First-principles data

| formula | symmetry | system | theory | result | measured |
|---|---|---|---|---|---|
| InAl4P5 | R3m | -0.5% biaxial strain in the (0001) plane | DFT (r2SCAN) | energy relative to the unstrained cell 0.638 meV/atom; mean in-plane stress, positive in tension -0.956 GPa | - |
| MoSe$_2$ | R$\bar{3}$m, No. 166 | - | HSE12s | calculated band gap 0.00 eV | MoSe2 (layer-type, P63/mmc): band gap 1.1 eV |
| wurtzite CdSe | P63mc | +1.12% shear strain between [1-100] and [0001] | rSCAN | calculated smallest direct gap 1.036 eV | unstrained CdSe (wurtzite, P63mc): band gap 1.75 eV (298 K) |
| Ti2Pt | I4/mmm | - | DFT (r2SCAN) | density 10.15 g/cm³; mean distance to the nearest neighbour 2.726 Å; lattice constant a 3.148 Å; lattice constant c 9.607 Å; mean distance from the Pt site to its 8 nearest neighbours 2.726 Å | - |
| Ta$_2$Co | I4/mcm, No. 140 | (110) plane strained biaxially by -2% | DFT-PBEsol | lowest optical phonon at the zone centre (negative if imaginary) 96.92 cm⁻¹ | - |
| SiGe4C | P3m1 | +1.5% uniaxial strain along [1-100] | r²SCAN+SOC | calculated band gap 0.00 eV | - |
| CuAu-I-type PtMn | - | under uniaxial strain of +1.6% in the [001] direction | r²SCAN+rVV10 | net moment 0.00 μB per atom | - |
| InGaAl2Sb4 | P-42m, #111 | - | DFT (r2SCAN) | volume 30.7 Å³ per atom | - |